With rev-vdW-DF2, we obtain for the dissociation step *Hf(NH₃)F₄ → *HfF₄ + *NH₃ on the (100) facet of HfN terminated by both Hf and N a transition-state Hf–N bond length for the bond being broken of 3.41 Å, a magnitude of the TS imaginary frequency with the slab atoms held fixed of 134 1/cm, a q_ads(TS), net Bader charge of -0.91 e and a ZPVE correction to the forward barrier height of -0.05 eV.